{"compound": "intermetallic TiAl5TaFe2", "space_group": "Cm", "method": "r²SCAN", "calculated density [g/cm3]": 5.982, "mean distance to the closest neighbouring atom [angstrom]": 2.537, "a-axis lattice constant [angstrom]": 9.767, "b lattice parameter [angstrom]": 3.051, "cell parameter along the c axis [angstrom]": 9.359, "interaxial angle β in the conventional cell [deg]": 108.9}
{"compound": "ordered InSbSe1.5Te1.5", "space_group": "Imm2", "method": "r²SCAN", "calculated density [g/cm3]": 6.323, "mean distance to the closest neighbouring atom [angstrom]": 2.903, "a-axis lattice constant [angstrom]": 4.222, "b lattice parameter [angstrom]": 6.335, "cell parameter along the c axis [angstrom]": 21.46, "average of the 6 shortest interatomic distances from the In site [angstrom]": 3.063}
{"compound": "ordered In0.125Ga0.375Al0.5Sb", "space_group": "R3m", "method": "HSE", "calculated density [g/cm3]": 4.885, "mean distance to the closest neighbouring atom [angstrom]": 2.673, "a-axis lattice constant [angstrom]": 4.388, "cell parameter along the c axis [angstrom]": 85.99, "average of the 4 shortest interatomic distances from the Sb site [angstrom]": 2.688}
{"compound": "CdZn5Se4Te2", "space_group": "P31m", "method": "HSE", "calculated density [g/cm3]": 5.389, "mean distance to the closest neighbouring atom [angstrom]": 2.516, "a-axis lattice constant [angstrom]": 7.236, "cell parameter along the c axis [angstrom]": 6.866, "average of the 4 shortest interatomic distances from the Cd site [angstrom]": 2.676}
{"compound": "barium nickel silicide BaNi3Si", "space_group": "P4/nmm", "method": "r²SCAN", "calculated density [g/cm3]": 6.655, "mean distance to the closest neighbouring atom [angstrom]": 2.504, "a-axis lattice constant [angstrom]": 5.958, "cell parameter along the c axis [angstrom]": 4.801, "mean first-shell distance at the Ni site [angstrom]": 2.342}
{"compound": "Ca2CN2H2", "space_group": "P-3m1", "method": "HSE", "calculated density [g/cm3]": 2.061, "mean distance to the closest neighbouring atom [angstrom]": 1.858, "a-axis lattice constant [angstrom]": 3.758, "cell parameter along the c axis [angstrom]": 8.048, "average of the 7 shortest interatomic distances from the Ca site [angstrom]": 2.397}
{"compound": "intermetallic Ca5Cd", "space_group": "C2/m", "method": "r²SCAN", "calculated density [g/cm3]": 2.275, "mean distance to the closest neighbouring atom [angstrom]": 3.399, "a-axis lattice constant [angstrom]": 13.38, "b lattice parameter [angstrom]": 4.053, "cell parameter along the c axis [angstrom]": 8.973, "interaxial angle β in the conventional cell [deg]": 110.1}
{"compound": "AgH4C2N3Se2", "space_group": "P2_1/c", "method": "rVV10", "calculated density [g/cm3]": 3.361, "mean distance to the closest neighbouring atom [angstrom]": 1.349, "a-axis lattice constant [angstrom]": 4.422, "b lattice parameter [angstrom]": 17.21, "cell parameter along the c axis [angstrom]": 9.332, "interaxial angle β in the conventional cell [deg]": 110.8}
{"compound": "Hf6Bi2As", "space_group": "P-62m", "method": "r²SCAN", "calculated density [g/cm3]": 13.28, "mean distance to the closest neighbouring atom [angstrom]": 2.809, "a-axis lattice constant [angstrom]": 7.667, "cell parameter along the c axis [angstrom]": 3.840, "average of the 9 shortest interatomic distances from the Bi site [angstrom]": 3.041}
{"compound": "AgSbS2", "space_group": "Pnma", "method": "HSE06+D3", "calculated density [g/cm3]": 5.242, "mean distance to the closest neighbouring atom [angstrom]": 2.469, "a-axis lattice constant [angstrom]": 6.253, "b lattice parameter [angstrom]": 3.841, "cell parameter along the c axis [angstrom]": 15.50, "average of the 4 shortest interatomic distances from the Ag site [angstrom]": 2.565, "lab value": "AgSbS2 (miargyrite, C2/c): density 5.29 g/cm³ (X-ray density from unit cell)"}
{"compound": "cubic perovskite TlNiF3", "method": "r²SCAN", "remark": "not the ground state", "calculated density [g/cm3]": 7.780, "mean distance to the closest neighbouring atom [angstrom]": 2.213, "a-axis lattice constant [angstrom]": 4.088, "average of the 6 shortest interatomic distances from the Ni site [angstrom]": 2.044, "lab value": "a = 4.11 Å (cubic perovskite, metastable high-pressure phase)"}
{"compound": "Ti2SSe3", "space_group": "P2/m", "method": "rVV10", "calculated density [g/cm3]": 4.567, "mean distance to the closest neighbouring atom [angstrom]": 2.525, "a-axis lattice constant [angstrom]": 6.042, "b lattice parameter [angstrom]": 3.493, "cell parameter along the c axis [angstrom]": 12.57, "interaxial angle β in the conventional cell [deg]": 91.12}
{"compound": "Ag2HgGeSeTe3", "space_group": "Aem2", "system": "ordered, space group Cm, 42% unlike pairs", "method": "r²SCAN", "calculated density [g/cm3]": 6.411, "mean distance to the closest neighbouring atom [angstrom]": 2.610, "a-axis lattice constant [angstrom]": 8.838, "b lattice parameter [angstrom]": 8.927, "cell parameter along the c axis [angstrom]": 12.49}
{"compound": "ordered Nb2WSi1.5Ge0.5", "space_group": "Immm", "method": "r²SCAN", "calculated density [g/cm3]": 9.601, "mean distance to the closest neighbouring atom [angstrom]": 2.521, "a-axis lattice constant [angstrom]": 7.094, "b lattice parameter [angstrom]": 9.343, "cell parameter along the c axis [angstrom]": 9.354}
{"compound": "lead mercury tin sulfide Pb3Hg2Sn3S8", "space_group": "Cm", "method": "GGA-PBEsol", "calculated density [g/cm3]": 7.178, "mean distance to the closest neighbouring atom [angstrom]": 2.796, "a-axis lattice constant [angstrom]": 26.34, "b lattice parameter [angstrom]": 4.042, "cell parameter along the c axis [angstrom]": 7.152, "interaxial angle β in the conventional cell [deg]": 96.48}
{"compound": "HfS2", "space_group": "P42/nmc", "method": "HSE", "calculated density [g/cm3]": 6.614, "mean distance to the closest neighbouring atom [angstrom]": 2.526, "a-axis lattice constant [angstrom]": 4.367, "cell parameter along the c axis [angstrom]": 6.387, "average of the 2 shortest interatomic distances from the S site [angstrom]": 2.526, "lab value": "HfS2 (P-3m1): density 6.03 g/cm³"}
{"compound": "InPbBi", "space_group": "Pnma", "method": "r²SCAN", "calculated density [g/cm3]": 9.657, "mean distance to the closest neighbouring atom [angstrom]": 3.268, "a-axis lattice constant [angstrom]": 9.226, "b lattice parameter [angstrom]": 3.470, "cell parameter along the c axis [angstrom]": 11.41, "average of the 10 shortest interatomic distances from the Pb site [angstrom]": 3.477}
{"compound": "kesterite Cu2CdGeSe4", "method": "HSE", "calculated density [g/cm3]": 5.550, "mean distance to the closest neighbouring atom [angstrom]": 2.438, "a-axis lattice constant [angstrom]": 5.724, "cell parameter along the c axis [angstrom]": 11.47, "average of the 4 shortest interatomic distances from the Cd site [angstrom]": 2.639, "lab value": "Cu2CdGeSe4 (stannite, I-42m): density 5.707 g/cm³ (300 K, X-ray)"}
{"compound": "Tl2PdF3Cl", "space_group": "Amm2", "method": "GGA-PBEsol", "calculated density [g/cm3]": 6.715, "mean distance to the closest neighbouring atom [angstrom]": 2.263, "a-axis lattice constant [angstrom]": 3.744, "b lattice parameter [angstrom]": 9.570, "cell parameter along the c axis [angstrom]": 8.388, "average of the 6 shortest interatomic distances from the Tl site [angstrom]": 2.851}
{"compound": "intermetallic MgHfPd2", "space_group": "Cmmm", "method": "r²SCAN", "calculated density [g/cm3]": 10.02, "mean distance to the closest neighbouring atom [angstrom]": 2.795, "a-axis lattice constant [angstrom]": 6.618, "b lattice parameter [angstrom]": 13.17, "cell parameter along the c axis [angstrom]": 3.162, "average of the 14 shortest interatomic distances from the Hf site [angstrom]": 2.991}
{"compound": "intermetallic PdAu5", "space_group": "C2/m", "method": "r²SCAN", "calculated density [g/cm3]": 17.65, "mean distance to the closest neighbouring atom [angstrom]": 2.854, "a-axis lattice constant [angstrom]": 9.525, "b lattice parameter [angstrom]": 2.972, "cell parameter along the c axis [angstrom]": 7.990, "interaxial angle β in the conventional cell [deg]": 114.8}
{"compound": "intermetallic Li5Al2", "space_group": "C2/c", "method": "r²SCAN", "calculated density [g/cm3]": 1.246, "mean distance to the closest neighbouring atom [angstrom]": 2.731, "a-axis lattice constant [angstrom]": 12.61, "b lattice parameter [angstrom]": 5.144, "cell parameter along the c axis [angstrom]": 7.297, "interaxial angle β in the conventional cell [deg]": 92.34}
{"compound": "lead ruthenium oxide PbRuO3", "space_group": "P6_3/mmc", "method": "r²SCAN", "calculated density [g/cm3]": 9.388, "mean distance to the closest neighbouring atom [angstrom]": 2.115, "a-axis lattice constant [angstrom]": 5.643, "cell parameter along the c axis [angstrom]": 13.71, "average of the 12 shortest interatomic distances from the Pb site [angstrom]": 2.823}
{"compound": "Sr2PdPtAu2Al4", "space_group": "Amm2", "method": "r²SCAN", "calculated density [g/cm3]": 7.818, "mean distance to the closest neighbouring atom [angstrom]": 2.683, "a-axis lattice constant [angstrom]": 6.038, "b lattice parameter [angstrom]": 6.042, "cell parameter along the c axis [angstrom]": 11.39, "average of the 16 shortest interatomic distances from the Sr site [angstrom]": 3.453}